Computed values

ordered InAs$_{0.875}$Sb$_{0.125}$ (I$\bar{4}$2m) by DFT (PBEsol) -> volume 29 Å3/atom
CoO$_6$Sr$_3$Zn (R$\bar{3}$c), spin-unpolarized by EV93 -> calculated band gap 0.0 eV
Ba$_4$PRh (C2/m), +0.8% biaxial strain parallel to (001) by DFT (r2SCAN) -> volume 49 Å3/atom
ordered GaP$_{0.5}$Sb$_{0.5}$ (P3m1), ordered, space group P3m1, 38% unlike pairs by SevenNet-0 (machine-learned potential) -> E$_f$ -0.2 eV per atom
Co$_2$Cu$_4$Ni (P1), constrained to the Co$_2$PtCu$_4$ lattice by DFT (r2SCAN) -> average nearest-neighbor distance 2.520 angstrom, ⟨d$_{NN}$⟩ (Ni site, 12-fold coordination) 2.570 angstrom
ordered MgSn$_{0.5}$Si$_{0.5}$As$_2$ (I$\bar{4}$), -1% biaxial strain parallel to (100) by hybrid DFT (HSE06) -> cell parameter along the c axis 11.22 angstrom, crystallographic density D$_x$ 4.089 g/cm3, average nearest-neighbor distance 2.446 angstrom, shortest Mg–X distance (X in the first shell) 2.592 angstrom, longest Mg bond length in the first coordination shell 2.631 angstrom, strain perpendicular to the (100) plane 1.033 %
LaZnSb (P63/mmc) by DFT (r2SCAN) -> density of states within about 0.4 eV of the Fermi energy 0.468 states/eV per atom
CN$_2$Sc$_6$ (C2/m) by vdW-DF3-opt1 -> volume 16 Å3/atom